BiSbSeTe<sub>2</sub> (space group R3m, no. 160); GW (G₀W₀@PBEsol) (remark: doubtful: the gap is so narrow that the bands may be crossed or inverted); calculated lowest direct band-gap energy E<sub>dir</sub>: 0.086 eV
BiSbS3, sheet, -1.6% biaxial strain in its plane; HSE06@PBE; calculated lowest direct band-gap energy E<sub>dir</sub>: 1.751 eV
ordered Hg<sub>0.5</sub>Zn<sub>0.5</sub>S (space group Cm, no. 8), (010) biaxial strain, ε = -0.75%; PBE0@PBE; calculated lowest direct band-gap energy E<sub>dir</sub>: 2.191 eV
BiInTe<sub>3</sub>, atomically thin sheet; HSE03; calculated lowest direct band-gap energy E<sub>dir</sub>: 1.338 eV